DFT results

formula, theory, remark, result, observed
interface of Al0.25Ga0.75As0.125Sb0.875 with InAs0.6875Sb0.3125 on AlSb(001), HSE06 with spin–orbit coupling, a layer has next to no gap, band offset CBM(second layer) − CBM(first layer) -0.834 eV; band offset VBM(first layer) − VBM(second layer) 0.163 eV; theoretical bandgap of the first layer 0.676 eV, -
AlAs/In0.125Ga0.875As on In0.125Ga0.875As(001), HSE06 with spin–orbit coupling, -, band offset CBM(second layer) − CBM(first layer) -0.310 eV; band offset VBM(first layer) − VBM(second layer) -0.571 eV; theoretical bandgap of the first layer 1.93 eV; theoretical bandgap of the second layer 1.05 eV, -
interface of Ge0.875Sn0.125 with Si0.34375Ge0.65625 on Ge(001), HSE06 with spin–orbit coupling, -, band offset CBM(second layer) − CBM(first layer) -0.101 eV; band offset VBM(first layer) − VBM(second layer) 0.455 eV; theoretical bandgap of the second layer 0.737 eV, -
InP/In0.4375Al0.5625As0.3125P0.1875Sb0.5 on InP(001), HSE06 with spin–orbit coupling, -, band offset CBM(second layer) − CBM(first layer) 0.634 eV; band offset VBM(first layer) − VBM(second layer) -0.723 eV; theoretical bandgap of the first layer 1.38 eV; theoretical bandgap of the second layer 1.30 eV, -
interface of In0.5Ga0.5Sb with In0.0625Al0.1875Ga0.75Sb on In0.25Al0.75Sb(001), HSE06 with spin–orbit coupling, -, band offset CBM(second layer) − CBM(first layer) 0.167 eV; band offset VBM(first layer) − VBM(second layer) 0.0677 eV; theoretical bandgap of the first layer 0.271 eV; theoretical bandgap of the second layer 0.506 eV, -
interface of Hg0.3125Zn0.6875Se0.375Te0.625 with ZnTe on ZnTe(110), HSE06 with spin–orbit coupling, -, band offset CBM(second layer) − CBM(first layer) 1.02 eV; band offset VBM(first layer) − VBM(second layer) -0.00676 eV; theoretical bandgap of the first layer 0.971 eV; theoretical bandgap of the second layer 1.99 eV, -
interface of In0.9375Ga0.0625As0.9375Sb0.0625 with In0.75Al0.25As0.5Sb0.5 on InAs(001), HSE06 with spin–orbit coupling, -, band offset CBM(second layer) − CBM(first layer) 0.625 eV; band offset VBM(first layer) − VBM(second layer) -0.267 eV; theoretical bandgap of the first layer 0.202 eV; theoretical bandgap of the second layer 0.560 eV, -
interface of AlAs0.8125P0.1875 with GaAs on GaAs(001), HSE06 with spin–orbit coupling, -, band offset CBM(second layer) − CBM(first layer) -0.00324 eV; band offset VBM(first layer) − VBM(second layer) -0.652 eV; theoretical bandgap of the first layer 1.96 eV; theoretical bandgap of the second layer 1.30 eV, -
interface of MgSe with Cd0.6875Mg0.3125S0.625Se0.375 on InP(001), HSE06 with spin–orbit coupling, -, band offset CBM(second layer) − CBM(first layer) -0.894 eV; band offset VBM(first layer) − VBM(second layer) -0.323 eV; theoretical bandgap of the first layer 3.52 eV; theoretical bandgap of the second layer 2.31 eV, -
AlAs/GaAs on In0.205Ga0.795As(001), HSE06 with spin–orbit coupling, -, band offset CBM(second layer) − CBM(first layer) -0.204 eV; band offset VBM(first layer) − VBM(second layer) -0.600 eV; theoretical bandgap of the first layer 1.88 eV; theoretical bandgap of the second layer 1.08 eV, "the interface of AlAs with GaAs: valence band offset = 0.4 eV (in size, (110) face, GaAs grown on AlAs, approximate, XPS); the interface of GaAs with AlAs: conduction band offset = 0.29 eV (AlAs's edge is the higher, 300 K)"
interface of InAs0.4375P0.5625 with In0.8125Al0.1875P on InP(001), HSE06 with spin–orbit coupling, -, band offset CBM(second layer) − CBM(first layer) 0.455 eV; band offset VBM(first layer) − VBM(second layer) 0.324 eV; theoretical bandgap of the first layer 0.896 eV; theoretical bandgap of the second layer 1.68 eV, -
In0.5625Ga0.4375As/In0.4375Al0.5625As0.75P0.25 on InP(001), HSE06 with spin–orbit coupling, -, band offset CBM(second layer) − CBM(first layer) 0.721 eV; band offset VBM(first layer) − VBM(second layer) 0.348 eV; theoretical bandgap of the first layer 0.601 eV; theoretical bandgap of the second layer 1.67 eV, -
interface of In0.0625Ga0.9375As0.1875Sb0.8125 with In0.6875Ga0.3125As0.6875Sb0.3125 on InP0.8125Sb0.1875(001), HSE06 with spin–orbit coupling, -, band offset CBM(second layer) − CBM(first layer) -0.524 eV; band offset VBM(first layer) − VBM(second layer) 0.212 eV; theoretical bandgap of the first layer 0.504 eV; theoretical bandgap of the second layer 0.192 eV, -
interface of InAs0.25P0.75 with InP on InP(110), HSE06 with spin–orbit coupling, -, band offset CBM(second layer) − CBM(first layer) 0.0856 eV; band offset VBM(first layer) − VBM(second layer) 0.185 eV; theoretical bandgap of the first layer 1.11 eV; theoretical bandgap of the second layer 1.38 eV, -
interface of GaAs with GaAs0.625P0.375 on GaAs(001), HSE06 with spin–orbit coupling, -, band offset CBM(second layer) − CBM(first layer) 0.196 eV; band offset VBM(first layer) − VBM(second layer) 0.105 eV; theoretical bandgap of the first layer 1.30 eV; theoretical bandgap of the second layer 1.61 eV, -
interface of Al0.8125Ga0.1875As0.8125Sb0.1875 with In0.3125Al0.1875Ga0.5As on GaP0.5Sb0.5(001), HSE06 with spin–orbit coupling, -, band offset CBM(second layer) − CBM(first layer) -0.411 eV; band offset VBM(first layer) − VBM(second layer) -0.136 eV; theoretical bandgap of the first layer 1.69 eV; theoretical bandgap of the second layer 1.14 eV, -
interface of In0.625Al0.375As0.5Sb0.5 with In0.4375Ga0.5625Sb on Al0.5625Ga0.4375Sb(001), HSE06 with spin–orbit coupling, -, band offset CBM(second layer) − CBM(first layer) 0.0612 eV; band offset VBM(first layer) − VBM(second layer) -0.527 eV; theoretical bandgap of the first layer 0.778 eV; theoretical bandgap of the second layer 0.311 eV, -
interface of MgSe0.6875Te0.3125 with CdS0.625Te0.375 on ZnTe(110), HSE06 with spin–orbit coupling, -, band offset CBM(second layer) − CBM(first layer) -1.06 eV; band offset VBM(first layer) − VBM(second layer) -0.505 eV; theoretical bandgap of the first layer 2.85 eV; theoretical bandgap of the second layer 1.29 eV, -
interface of GaAs with In0.4375Al0.3125Ga0.25P on GaAs(110), HSE06 with spin–orbit coupling, -, band offset CBM(second layer) − CBM(first layer) 0.229 eV; band offset VBM(first layer) − VBM(second layer) 0.644 eV; theoretical bandgap of the first layer 1.30 eV; theoretical bandgap of the second layer 2.18 eV, -
interface of Ge with Si0.0625Ge0.9375 on Ge(110), HSE06 with spin–orbit coupling, -, band offset CBM(second layer) − CBM(first layer) -0.0213 eV; band offset VBM(first layer) − VBM(second layer) 0.0452 eV; theoretical bandgap of the first layer 0.716 eV; theoretical bandgap of the second layer 0.740 eV, -
Ca0.5Pb0.5HfO3/BaSnO3 on BaSnO3(001), a dielectric-dependent hybrid with spin–orbit coupling, this method failed a lab check: barrier for electrons, band offset CBM(second layer) − CBM(first layer) -2.80 eV, -
interface of InP with In0.75Ga0.25As0.5P0.5 on InP(001), HSE06 with spin–orbit coupling, -, band offset CBM(second layer) − CBM(first layer) -0.183 eV; band offset VBM(first layer) − VBM(second layer) -0.241 eV; theoretical bandgap of the first layer 1.38 eV; theoretical bandgap of the second layer 0.960 eV, -
interface of GaAs0.6875P0.3125 with Al0.75Ga0.25As on GaAs(110), HSE06 with spin–orbit coupling, -, band offset CBM(second layer) − CBM(first layer) 0.124 eV; band offset VBM(first layer) − VBM(second layer) 0.326 eV; theoretical bandgap of the first layer 1.50 eV; theoretical bandgap of the second layer 1.95 eV, -
interface of GaAs with In0.3125Al0.1875Ga0.5As on GaAs(001), HSE06 with spin–orbit coupling, -, band offset CBM(second layer) − CBM(first layer) -0.0552 eV; band offset VBM(first layer) − VBM(second layer) -0.0127 eV; theoretical bandgap of the first layer 1.30 eV; theoretical bandgap of the second layer 1.24 eV, -
In0.125Al0.1875Ga0.6875As/GaAs0.8125P0.1875 on GaAs(001), HSE06 with spin–orbit coupling, -, band offset CBM(second layer) − CBM(first layer) 0.0692 eV; band offset VBM(first layer) − VBM(second layer) 0.00658 eV; theoretical bandgap of the first layer 1.38 eV; theoretical bandgap of the second layer 1.46 eV, -
interface of In0.875Ga0.125As with In0.8125Al0.1875As0.8125P0.1875 on In0.875Al0.125As(001), HSE06 with spin–orbit coupling, -, band offset CBM(second layer) − CBM(first layer) 0.328 eV; band offset VBM(first layer) − VBM(second layer) 0.144 eV; theoretical bandgap of the first layer 0.338 eV; theoretical bandgap of the second layer 0.810 eV, -
interface of In0.5Ga0.5As0.9375Sb0.0625 with AlAs0.5625Sb0.4375 on InP(001), HSE06 with spin–orbit coupling, -, band offset CBM(second layer) − CBM(first layer) 0.821 eV; band offset VBM(first layer) − VBM(second layer) 0.169 eV; theoretical bandgap of the first layer 0.562 eV; theoretical bandgap of the second layer 1.55 eV, -
In0.3125Al0.6875P/Al0.8125Ga0.1875As0.25P0.75 on Al0.75Ga0.25As(110), HSE06 with spin–orbit coupling, -, band offset CBM(second layer) − CBM(first layer) -0.0516 eV; band offset VBM(first layer) − VBM(second layer) -0.134 eV; theoretical bandgap of the first layer 2.16 eV; theoretical bandgap of the second layer 1.98 eV, -
interface of In0.4375Al0.3125Ga0.25P with Ge on Ge(110), HSE06 with spin–orbit coupling, this method failed a lab check: barrier for electrons, band offset CBM(second layer) − CBM(first layer) -0.271 eV, -
interface of MgS0.3125Te0.6875 with Zn0.3125Mg0.6875Te on MgS0.3125Te0.6875(001), HSE06 with spin–orbit coupling, -, band offset CBM(second layer) − CBM(first layer) 0.0608 eV; band offset VBM(first layer) − VBM(second layer) -0.275 eV; theoretical bandgap of the first layer 2.74 eV; theoretical bandgap of the second layer 2.53 eV, -
interface of Al0.25Ga0.75As with GaAs0.4375P0.5625 on GaAs(001), HSE06 with spin–orbit coupling, -, band offset CBM(second layer) − CBM(first layer) 0.0716 eV; band offset VBM(first layer) − VBM(second layer) 0.0156 eV; theoretical bandgap of the first layer 1.62 eV; theoretical bandgap of the second layer 1.71 eV, -
interface of Zn0.5625Cd0.4375Se with In0.6875Ga0.3125P on Ge0.875Sn0.125(110), HSE06 with spin–orbit coupling, this method failed a lab check: barrier for electrons, band offset CBM(second layer) − CBM(first layer) 0.142 eV, -